DFT results

At the ωB97M-V/SMD//B3LYP-D4 level, Si–N bond scission by aqueous HF/H$_{3}$PO$_{4}$ in the SiN_x model cluster Si(NH$_{2}$)$_{3}$-N(SiH$_{3}$)$_{2}$ (3 more waters included explicitly, 1 mol dm⁻³ etchant with its components already associated, proceeds associatively) (remark: this method missed its lab check; in ωB97M-V/SMD it lies below a neighboring minimum, so is no barrier from that side) shows a Gibbs energy of the second transition state relative to the separated reactants (H transfer, 25 °C) of -49.3 kJ/mol. At the r²SCAN+rVV10 level, Sr adatom on free-standing 1L 1H-MoS$_{2}$ with one V_Mo point defect (adatom at its binding site) (remark: this method missed its lab check) shows a distance from the sheet's mid-plane of 3.31 Å. At the ωB97M-V/C-PCM//B3LYP-D4 level, HF$_{2}$⁻-induced Si–Si bond breaking in water at SiH-Si underneath the dimer of the H-passivated Si9 cage mimicking Si(100) (1 M etchant, +3 explicit H2O, direct reaction, no adduct formed) (remark: this method missed its lab check) shows a Gibbs energy of the reactant complex relative to the separated reactants (25 °C) of 36.8 kJ/mol, a Gibbs energy of the first transition state relative to the separated reactants (Si-F forms and Si-Si breaks, 25 °C) of 115.7 kJ/mol, a Gibbs energy of the intermediate relative to the separated reactants (with the bond broken and a new group on the center, 25 °C) of 91.6 kJ/mol, a Gibbs energy of the second transition state relative to the separated reactants (2 H transfers, 25 °C) of 110.9 kJ/mol and a Gibbs energy of the product complex relative to the separated reactants (25 °C) of -52.8 kJ/mol. According to ωB97M(2)//PBE0-D3(BJ), the gas-phase reaction Zr(NH2)3(NMe2) → Zr(NH2)3 + NMe2 (remark: not checked against measurements) has a bond dissociation enthalpy at 298 K of 366.6 kJ/mol.